Relaxed structures from a DFT study of the Zn vacancy at the threading edge (a-type) dislocation in ZnO (P63mc)

They can include metastable forms and reference structures, such as a clean host or a free molecule. Learned potentials proposed many of the starting structures, and made any amorphous part.

The defect in the dipole's cell (O340Zn339, charge -1, net moment 1 μB), relaxed in r2SCAN:
679
Lattice="27.3351 0 0 1.646 28.0585 -0.0001 0 0 10.4225" pbc="T T T"
Zn 12.319 9.176 0.006
Zn 10.884 12.109 0.002
Zn 12.443 14.91 -0.001
Zn 10.873 17.76 0
O 25.982 17.044 1.848
O 23.075 17.051 1.85
O 21.896 20.147 1.832
O 27.144 20.137 1.828
O 12.341 9.225 1.948
O 9.403 9.275 1.939
O 22.987 11.281 1.947
O 26.092 11.282 1.946
O 1.822 11.46 1.948
O 7.783 12.008 1.946
O 24.533 14.092 1.928
O 21.508 14.26 1.928
O 27.56 14.258 1.926
O 3.221 14.538 1.94
O 18.512 14.527 1.942
O 1.602 17.358 1.931
O 20.119 17.36 1.933
O 4.624 17.577 1.946
O 17.102 17.567 1.948
O 2.88 20.342 1.929
O 18.83 20.35 1.932
O 24.51 22.759 1.897
O 19.479 0.248 1.976
O 22.86 0.17 1.974
O 26.246 0.196 1.974
O 2.345 0.325 1.977
O 16.057 0.428 1.981
O 5.8 0.509 1.981
O 12.628 0.623 1.988
O 9.231 0.651 1.988
O 0.604 2.938 1.975
O 21.182 2.914 1.975
O 24.552 2.883 1.974
O 17.797 3.028 1.978
O 4.031 3.078 1.978
O 14.37 3.234 1.986
O 7.485 3.29 1.986
O 10.927 3.453 2.001
O 22.888 5.626 1.971
O 26.222 5.63 1.97
O 2.241 5.719 1.971
O 19.554 5.702 1.972
O 5.637 5.896 1.973
O 16.191 5.859 1.975
O 12.753 6.141 1.99
O 9.1 6.206 1.991
O 24.547 8.422 1.96
O 21.363 8.477 1.961
O 27.734 8.483 1.96
O 18.23 8.635 1.961
O 3.535 8.652 1.959
O 15.186 8.85 1.958
O 6.571 8.889 1.952
O 19.923 11.453 1.95
O 4.832 11.711 1.95
O 16.91 11.687 1.953
O 13.961 11.971 1.95
O 10.886 12.123 1.956
O 6.219 14.785 1.95
O 15.517 14.761 1.952
O 9.309 14.925 1.959
O 12.446 14.916 1.96
O 7.722 17.715 1.959
O 14.019 17.707 1.961
O 10.874 17.758 1.964
O 6.04 20.463 1.953
O 9.257 20.533 1.963
O 12.484 20.534 1.964
O 15.688 20.468 1.955
O 21.031 22.884 1.979
O 27.996 22.859 1.978
O 4.127 23.082 1.962
O 17.586 23.115 1.965
O 7.517 23.214 1.969
O 14.22 23.234 1.971
O 10.873 23.267 1.973
O 22.818 25.526 1.972
O 26.198 25.507 1.972
O 2.301 25.636 1.972
O 19.392 25.693 1.974
O 5.757 25.82 1.974
O 15.961 25.89 1.977
O 9.179 25.953 1.979
O 12.569 25.977 1.981
Zn 24.526 15.938 2.53
Zn 23.158 18.846 2.533
Zn 25.886 18.836 2.533
Zn 1.393 19.228 2.541
Zn 20.315 19.232 2.545
Zn 2.425 22.167 2.55
Zn 22.86 2.043 2.592
Zn 19.465 2.125 2.593
Zn 26.256 2.071 2.593
Zn 2.346 2.205 2.594
Zn 16.041 2.312 2.595
Zn 5.801 2.394 2.597
Zn 9.239 2.545 2.6
Zn 12.604 2.518 2.599
Zn 0.582 4.81 2.595
Zn 21.205 4.784 2.596
Zn 24.556 4.753 2.596
Zn 17.841 4.901 2.596
Zn 3.974 4.952 2.595
Zn 14.423 5.109 2.6
Zn 7.422 5.164 2.601
Zn 10.921 5.359 2.605
Zn 22.94 7.491 2.598
Zn 26.157 7.496 2.598
Zn 2.018 7.576 2.598
Zn 19.75 7.561 2.599
Zn 5.138 7.715 2.596
Zn 16.633 7.689 2.598
Zn 8.143 7.911 2.598
Zn 13.612 7.869 2.601
Zn 21.402 10.336 2.594
Zn 24.54 10.282 2.592
Zn 27.68 10.342 2.593
Zn 3.414 10.511 2.591
Zn 18.336 10.495 2.593
Zn 6.419 10.741 2.588
Zn 15.329 10.706 2.591
Zn 9.362 11.102 2.608
Zn 12.382 11.06 2.612
Zn 22.967 13.133 2.581
Zn 26.101 13.133 2.58
Zn 1.815 13.32 2.577
Zn 19.922 13.314 2.578
Zn 16.931 13.549 2.585
Zn 4.807 13.572 2.583
Zn 13.934 13.817 2.601
Zn 7.805 13.851 2.6
Zn 10.874 13.962 2.611
Zn 21.505 16.117 2.556
Zn 27.554 16.115 2.554
Zn 3.186 16.402 2.579
Zn 18.541 16.391 2.581
Zn 6.211 16.639 2.593
Zn 15.52 16.616 2.595
Zn 9.308 16.777 2.604
Zn 12.433 16.767 2.605
Zn 4.482 19.438 2.577
Zn 17.236 19.428 2.579
Zn 7.66 19.576 2.59
Zn 10.87 19.62 2.596
Zn 14.074 19.568 2.592
Zn 26.163 21.749 2.572
Zn 22.856 21.766 2.571
Zn 19.275 22.177 2.553
Zn 5.843 22.322 2.575
Zn 15.885 22.325 2.579
Zn 9.204 22.399 2.588
Zn 12.542 22.4 2.59
Zn 24.503 24.601 2.557
Zn 21.076 24.749 2.568
Zn 27.936 24.722 2.568
Zn 4.065 24.95 2.58
Zn 17.637 24.985 2.582
Zn 7.494 25.088 2.589
Zn 10.879 25.139 2.595
Zn 14.248 25.105 2.592
Zn 22.8 27.402 2.585
Zn 26.202 27.381 2.585
Zn 2.299 27.513 2.588
Zn 19.377 27.573 2.588
Zn 5.757 27.699 2.591
Zn 9.191 27.835 2.596
Zn 15.948 27.773 2.593
Zn 12.569 27.858 2.599
Zn 10.856 8.386 2.785
O 24.525 20.243 2.898
O 22.956 13.099 4.54
O 26.11 13.101 4.539
O 1.853 13.277 4.541
O 19.882 13.269 4.542
O 24.526 15.872 4.483
O 21.429 16.026 4.509
O 27.63 16.025 4.507
O 3.214 16.383 4.547
O 18.513 16.372 4.549
O 22.92 18.671 4.481
O 26.125 18.664 4.48
O 1.497 19.217 4.513
O 20.213 19.219 4.517
O 19.465 2.143 4.583
O 22.86 2.061 4.581
O 26.255 2.092 4.581
O 2.349 2.235 4.582
O 16.037 2.336 4.587
O 5.804 2.419 4.588
O 12.606 2.523 4.595
O 9.236 2.55 4.595
O 0.581 4.826 4.577
O 21.206 4.796 4.578
O 24.555 4.767 4.577
O 17.841 4.914 4.58
O 3.975 4.97 4.578
O 14.418 5.125 4.589
O 7.43 5.183 4.59
O 10.927 5.322 4.608
O 22.939 7.491 4.566
O 26.156 7.497 4.565
O 2.016 7.575 4.563
O 19.749 7.557 4.565
O 5.135 7.712 4.558
O 16.631 7.684 4.562
O 8.125 7.908 4.553
O 13.616 7.866 4.56
O 10.842 8.062 4.619
O 21.392 10.318 4.557
O 24.539 10.268 4.556
O 27.687 10.325 4.556
O 3.43 10.49 4.556
O 18.318 10.473 4.558
O 6.429 10.738 4.555
O 15.315 10.698 4.56
O 12.356 11.001 4.562
O 9.383 11.051 4.555
O 16.908 13.532 4.556
O 4.829 13.557 4.553
O 7.825 13.828 4.559
O 13.912 13.789 4.562
O 10.874 13.934 4.565
O 6.232 16.623 4.56
O 15.499 16.597 4.563
O 9.315 16.763 4.568
O 12.425 16.752 4.569
O 4.531 19.427 4.553
O 17.188 19.415 4.556
O 7.679 19.57 4.566
O 10.87 19.615 4.571
O 14.055 19.56 4.567
O 22.649 21.909 4.605
O 26.374 21.899 4.608
O 2.484 22.187 4.56
O 19.216 22.194 4.563
O 5.864 22.337 4.57
O 15.863 22.337 4.572
O 9.209 22.41 4.576
O 12.536 22.41 4.577
O 24.503 24.577 4.579
O 21.053 24.813 4.57
O 27.959 24.791 4.569
O 4.079 24.988 4.574
O 17.623 25.017 4.576
O 7.5 25.113 4.58
O 14.241 25.127 4.582
O 10.878 25.158 4.583
O 22.801 27.416 4.583
O 26.2 27.396 4.582
O 2.307 27.554 4.579
O 19.369 27.609 4.582
O 5.763 27.732 4.583
O 15.943 27.795 4.586
O 9.191 27.856 4.587
O 12.567 27.876 4.589
Zn 24.525 19.76 4.856
Zn 1.592 17.364 5.142
Zn 20.129 17.364 5.144
Zn 22.86 0.172 5.196
Zn 26.239 0.201 5.193
Zn 2.345 0.349 5.196
Zn 19.484 0.251 5.193
Zn 16.057 0.445 5.196
Zn 5.801 0.534 5.2
Zn 12.629 0.632 5.201
Zn 9.229 0.662 5.202
Zn 0.601 2.949 5.195
Zn 21.183 2.92 5.198
Zn 24.551 2.891 5.198
Zn 17.798 3.037 5.195
Zn 4.032 3.098 5.195
Zn 14.367 3.25 5.195
Zn 7.49 3.313 5.195
Zn 10.926 3.435 5.199
Zn 22.887 5.627 5.195
Zn 26.223 5.633 5.194
Zn 2.247 5.721 5.187
Zn 19.55 5.701 5.191
Zn 5.658 5.901 5.171
Zn 16.177 5.859 5.178
Zn 12.716 6.165 5.16
Zn 9.156 6.257 5.15
Zn 24.547 8.414 5.199
Zn 21.363 8.466 5.198
Zn 27.733 8.472 5.197
Zn 3.532 8.637 5.195
Zn 18.231 8.619 5.197
Zn 15.196 8.842 5.197
Zn 6.553 8.886 5.194
Zn 9.405 9.236 5.209
Zn 12.319 9.176 5.217
Zn 22.982 11.262 5.197
Zn 26.095 11.263 5.196
Zn 1.832 11.436 5.193
Zn 19.91 11.428 5.194
Zn 4.831 11.704 5.19
Zn 16.908 11.678 5.192
Zn 13.948 11.948 5.201
Zn 7.791 11.991 5.198
Zn 10.884 12.107 5.213
Zn 24.533 14.06 5.175
Zn 21.478 14.21 5.185
Zn 27.589 14.209 5.184
Zn 3.226 14.531 5.178
Zn 18.505 14.519 5.18
Zn 15.507 14.748 5.198
Zn 6.227 14.775 5.196
Zn 9.311 14.919 5.209
Zn 12.442 14.909 5.21
Zn 23.038 16.915 5.192
Zn 26.02 16.908 5.19
Zn 4.627 17.575 5.192
Zn 17.098 17.563 5.194
Zn 7.724 17.716 5.205
Zn 14.017 17.706 5.207
Zn 10.873 17.761 5.21
Zn 21.843 20.131 5.188
Zn 27.201 20.124 5.188
Zn 2.915 20.359 5.19
Zn 18.796 20.363 5.192
Zn 6.053 20.477 5.2
Zn 9.259 20.545 5.207
Zn 12.481 20.545 5.208
Zn 15.674 20.478 5.202
Zn 24.511 22.654 5.21
Zn 21.002 22.923 5.166
Zn 28.027 22.904 5.167
Zn 4.131 23.111 5.19
Zn 17.582 23.138 5.192
Zn 7.516 23.236 5.199
Zn 10.873 23.284 5.203
Zn 14.221 23.252 5.2
Zn 22.827 25.504 5.178
Zn 26.188 25.486 5.178
Zn 2.3 25.662 5.19
Zn 19.392 25.713 5.19
Zn 5.757 25.847 5.197
Zn 15.962 25.908 5.198
Zn 9.178 25.972 5.201
Zn 12.569 25.993 5.202
O 24.528 19.91 6.754
O 24.533 14.09 7.127
O 21.497 14.246 7.146
O 27.572 14.243 7.145
O 23.052 17.01 7.128
O 26.006 17 7.124
O 1.616 17.354 7.12
O 20.106 17.356 7.122
O 21.807 20.195 7.145
O 27.239 20.186 7.144
O 19.479 0.246 7.186
O 22.86 0.167 7.186
O 26.245 0.194 7.185
O 2.349 0.33 7.187
O 16.053 0.432 7.191
O 5.801 0.511 7.192
O 12.627 0.624 7.199
O 9.231 0.652 7.199
O 0.603 2.937 7.186
O 21.183 2.912 7.186
O 24.551 2.882 7.185
O 17.797 3.027 7.189
O 4.032 3.079 7.189
O 14.369 3.235 7.197
O 7.485 3.29 7.198
O 10.926 3.454 7.213
O 22.888 5.625 7.182
O 26.222 5.63 7.182
O 2.241 5.717 7.182
O 19.554 5.701 7.183
O 5.638 5.895 7.185
O 16.19 5.857 7.187
O 12.753 6.141 7.202
O 9.1 6.206 7.203
O 24.547 8.421 7.172
O 21.363 8.475 7.172
O 27.734 8.481 7.171
O 3.536 8.649 7.171
O 18.229 8.632 7.173
O 15.186 8.848 7.169
O 6.571 8.887 7.164
O 12.341 9.225 7.16
O 9.404 9.274 7.151
O 22.987 11.279 7.159
O 26.092 11.28 7.158
O 19.92 11.445 7.163
O 1.825 11.451 7.161
O 4.833 11.708 7.161
O 16.909 11.684 7.164
O 7.784 12.007 7.157
O 13.96 11.97 7.162
O 10.886 12.123 7.167
O 3.224 14.532 7.151
O 18.508 14.521 7.153
O 6.221 14.783 7.161
O 15.514 14.759 7.164
O 9.31 14.925 7.171
O 12.445 14.915 7.172
O 4.634 17.578 7.159
O 17.093 17.568 7.161
O 7.726 17.716 7.171
O 14.016 17.708 7.172
O 10.874 17.759 7.176
O 2.905 20.344 7.157
O 18.806 20.352 7.16
O 6.053 20.468 7.169
O 9.26 20.535 7.177
O 12.481 20.536 7.178
O 15.676 20.472 7.171
O 24.51 22.724 7.204
O 20.99 22.931 7.159
O 28.037 22.908 7.158
O 4.135 23.088 7.174
O 17.578 23.121 7.177
O 7.52 23.218 7.181
O 14.217 23.237 7.183
O 10.873 23.269 7.185
O 22.816 25.52 7.176
O 26.2 25.5 7.175
O 2.31 25.649 7.181
O 19.383 25.705 7.183
O 5.76 25.823 7.185
O 15.958 25.893 7.189
O 9.18 25.954 7.19
O 12.568 25.979 7.192
Zn 23.173 18.899 7.665
Zn 25.877 18.885 7.659
Zn 22.697 21.905 7.711
Zn 26.321 21.887 7.706
Zn 22.86 2.041 7.804
Zn 19.466 2.124 7.804
Zn 26.255 2.07 7.804
Zn 2.348 2.208 7.806
Zn 16.04 2.316 7.807
Zn 5.802 2.395 7.809
Zn 9.239 2.546 7.812
Zn 12.604 2.519 7.811
Zn 0.581 4.809 7.807
Zn 21.205 4.783 7.808
Zn 24.555 4.752 7.807
Zn 17.841 4.9 7.807
Zn 3.975 4.952 7.806
Zn 14.422 5.109 7.812
Zn 7.423 5.164 7.813
Zn 10.921 5.36 7.817
Zn 22.94 7.49 7.81
Zn 26.157 7.495 7.81
Zn 2.017 7.575 7.809
Zn 19.75 7.559 7.811
Zn 5.14 7.714 7.808
Zn 16.631 7.687 7.81
Zn 8.144 7.91 7.81
Zn 13.612 7.868 7.813
Zn 21.402 10.334 7.807
Zn 24.54 10.281 7.805
Zn 27.68 10.339 7.806
Zn 3.418 10.506 7.805
Zn 18.333 10.49 7.807
Zn 6.421 10.739 7.799
Zn 15.327 10.704 7.802
Zn 9.363 11.101 7.819
Zn 12.381 11.059 7.823
Zn 22.97 13.133 7.79
Zn 26.097 13.133 7.789
Zn 1.826 13.308 7.794
Zn 19.911 13.302 7.795
Zn 16.926 13.546 7.796
Zn 4.812 13.568 7.794
Zn 7.807 13.849 7.811
Zn 13.932 13.815 7.812
Zn 10.875 13.961 7.822
Zn 24.527 15.926 7.78
Zn 21.467 16.101 7.777
Zn 27.593 16.097 7.776
Zn 3.197 16.396 7.778
Zn 18.531 16.386 7.779
Zn 6.219 16.636 7.804
Zn 15.512 16.613 7.805
Zn 9.31 16.776 7.815
Zn 12.431 16.766 7.816
Zn 1.454 19.197 7.795
Zn 20.258 19.201 7.795
Zn 4.508 19.435 7.797
Zn 17.212 19.425 7.799
Zn 7.669 19.575 7.806
Zn 10.871 19.619 7.811
Zn 14.066 19.566 7.809
Zn 2.441 22.17 7.768
Zn 19.258 22.18 7.771
Zn 5.848 22.327 7.791
Zn 15.88 22.33 7.794
Zn 9.205 22.401 7.802
Zn 12.54 22.402 7.804
Zn 24.504 24.615 7.784
Zn 21.061 24.785 7.793
Zn 27.951 24.758 7.793
Zn 4.069 24.955 7.796
Zn 17.633 24.991 7.797
Zn 7.496 25.09 7.803
Zn 10.879 25.141 7.808
Zn 14.246 25.108 7.806
Zn 22.8 27.399 7.795
Zn 26.202 27.378 7.795
Zn 2.303 27.523 7.801
Zn 19.373 27.583 7.801
Zn 5.759 27.702 7.804
Zn 9.191 27.836 7.808
Zn 15.946 27.775 7.806
Zn 12.569 27.859 7.812
Zn 10.856 8.384 7.996
O 23.257 18.795 9.583
O 25.785 18.784 9.577
O 22.96 13.106 9.749
O 26.106 13.108 9.749
O 24.525 15.871 9.727
O 21.48 16.081 9.738
O 27.578 16.079 9.736
O 26.34 21.947 9.728
O 22.68 21.958 9.731
O 19.463 2.145 9.794
O 22.86 2.062 9.793
O 26.257 2.094 9.792
O 2.349 2.233 9.794
O 16.037 2.334 9.799
O 5.804 2.416 9.799
O 9.235 2.549 9.807
O 12.606 2.521 9.807
O 0.581 4.827 9.788
O 21.205 4.797 9.789
O 24.556 4.768 9.788
O 17.841 4.915 9.791
O 3.974 4.971 9.79
O 14.419 5.125 9.801
O 7.429 5.183 9.801
O 10.927 5.321 9.82
O 22.939 7.493 9.778
O 26.156 7.499 9.777
O 2.015 7.578 9.775
O 19.75 7.56 9.777
O 5.133 7.715 9.771
O 16.633 7.687 9.775
O 8.124 7.909 9.764
O 13.617 7.867 9.771
O 10.842 8.063 9.831
O 21.393 10.323 9.769
O 24.539 10.271 9.769
O 27.686 10.33 9.768
O 3.423 10.499 9.77
O 18.325 10.482 9.772
O 6.427 10.74 9.766
O 15.317 10.7 9.771
O 12.356 11.002 9.773
O 9.382 11.052 9.767
O 1.832 13.299 9.759
O 19.904 13.292 9.76
O 16.915 13.536 9.767
O 4.821 13.561 9.764
O 7.821 13.83 9.771
O 13.915 13.791 9.774
O 10.873 13.937 9.777
O 3.188 16.39 9.752
O 18.538 16.378 9.754
O 6.219 16.626 9.772
O 15.511 16.601 9.774
O 9.311 16.765 9.78
O 12.429 16.755 9.781
O 1.327 19.2 9.758
O 20.38 19.201 9.759
O 4.46 19.427 9.774
O 17.259 19.416 9.776
O 7.654 19.571 9.782
O 10.87 19.617 9.786
O 14.08 19.561 9.784
O 2.452 22.178 9.773
O 19.248 22.185 9.775
O 5.851 22.33 9.783
O 15.876 22.33 9.785
O 9.205 22.406 9.789
O 12.54 22.406 9.79
O 24.503 24.626 9.782
O 21.057 24.802 9.791
O 27.955 24.779 9.791
O 4.074 24.976 9.788
O 17.628 25.005 9.79
O 7.497 25.106 9.792
O 14.244 25.12 9.794
O 10.878 25.154 9.795
O 22.797 27.423 9.792
O 26.204 27.403 9.791
O 2.307 27.549 9.792
O 19.368 27.604 9.795
O 5.761 27.726 9.795
O 15.944 27.79 9.799
O 9.19 27.852 9.799
O 12.567 27.872 9.802
Zn 23.083 17.047 10.312
Zn 25.974 17.04 10.311
Zn 22.101 20.139 10.316
Zn 26.935 20.131 10.313
Zn 24.512 22.666 10.329
Zn 22.86 0.172 10.406
Zn 26.242 0.204 10.405
Zn 2.344 0.347 10.409
Zn 19.481 0.253 10.405
Zn 16.057 0.443 10.409
Zn 5.8 0.53 10.411
Zn 12.629 0.629 10.413
Zn 9.229 0.659 10.414
Zn 21.182 2.921 10.409
Zn 24.551 2.892 10.409
Zn 0.602 2.951 10.407
Zn 17.797 3.039 10.407
Zn 4.032 3.098 10.407
Zn 14.367 3.25 10.407
Zn 7.489 3.313 10.406
Zn 10.926 3.434 10.411
Zn 22.887 5.628 10.407
Zn 26.223 5.635 10.405
Zn 2.247 5.723 10.398
Zn 19.55 5.703 10.402
Zn 5.657 5.903 10.383
Zn 16.177 5.861 10.389
Zn 12.717 6.165 10.372
Zn 9.155 6.257 10.362
Zn 24.547 8.417 10.41
Zn 21.363 8.47 10.41
Zn 27.733 8.476 10.408
Zn 3.529 8.643 10.406
Zn 18.233 8.626 10.408
Zn 15.196 8.844 10.408
Zn 6.553 8.888 10.405
Zn 9.405 9.236 10.42
Zn 22.982 11.27 10.407
Zn 26.094 11.271 10.406
Zn 19.918 11.444 10.405
Zn 1.826 11.452 10.404
Zn 4.83 11.707 10.403
Zn 16.909 11.681 10.405
Zn 13.948 11.95 10.412
Zn 7.79 11.992 10.41
Zn 24.532 14.065 10.399
Zn 21.502 14.247 10.39
Zn 27.565 14.246 10.389
Zn 3.221 14.537 10.392
Zn 18.51 14.524 10.394
Zn 15.51 14.749 10.41
Zn 6.223 14.777 10.409
Zn 9.31 14.921 10.421
Zn 1.584 17.359 10.389
Zn 20.136 17.358 10.39
Zn 4.612 17.573 10.405
Zn 17.112 17.56 10.406
Zn 7.716 17.715 10.418
Zn 14.023 17.705 10.42
Zn 2.802 20.331 10.391
Zn 18.908 20.336 10.393
Zn 6.009 20.465 10.409
Zn 9.247 20.538 10.416
Zn 12.493 20.539 10.417
Zn 15.719 20.466 10.411
Zn 21.037 22.905 10.42
Zn 27.99 22.884 10.42
Zn 4.109 23.092 10.401
Zn 17.604 23.12 10.403
Zn 7.507 23.227 10.41
Zn 14.23 23.243 10.412
Zn 10.873 23.278 10.414
Zn 22.826 25.513 10.399
Zn 26.189 25.495 10.399
Zn 2.297 25.654 10.406
Zn 19.395 25.707 10.405
Zn 5.752 25.839 10.409
Zn 15.967 25.9 10.409
Zn 9.176 25.967 10.413
Zn 12.571 25.988 10.414
